First-principles data

According to HSE06@PBE, defect chalcopyrite Ga₂CdS₄ (I4̄) has a computed smallest direct gap of 3.050 eV. As measured, it has a smallest direct gap of 3.25 eV (thiogallate, 300 K, forbidden transition, optical).